Computed values

Crystal	Symmetry	Case	Method	Remark	Result
monoclinic hafnium oxide	-	Fe atom occupying a Hf lattice site, total spin moment of 4 μB in the 0 charge state and 5 μB in the -1 charge state	HSE06	the spin is unsure	trap level E$_t$ − E$_v$ (0/−1) 0.72 eV; trap depth E$_c$ − E$_t$ (0/−1) 4.99 eV
c-indium oxide	-	complex of an interstitial H atom and an O interstitial, energetically preferred configuration in each charge state	DD-r2SCAN	the pair may not be bound; not checked against measurements	trap level E$_t$ − E$_v$ (+2/+1) 0.98 eV; ∂(ε(+2/+1) − E$_{VBM}$)/∂P -14 meV/GPa; pressure coefficient of E$_C$ − ε(+2/+1) 50 meV/GPa
α-alumina	R$\bar{3}$c	Br atom occupying an O lattice site, total spin moment of 1 μB in the 0 charge state and 0 μB in the -1 charge state	DD-r2SCAN	one charge is never the lowest (negative U)	trap level E$_t$ − E$_v$ (0/−1) 8.57 eV; trap depth E$_c$ − E$_t$ (0/−1) 1.58 eV
indium gallium zinc oxide	R3m	Y atom occupying a Zn lattice site	HSE06 + a hydrogenic model with r2SCAN's band mass	the host's gap may be too narrow; this method missed its lab check	trap level E$_t$ − E$_v$ (+1/0) 3.01 eV; trap depth E$_c$ − E$_t$ (+1/0) 0.03 eV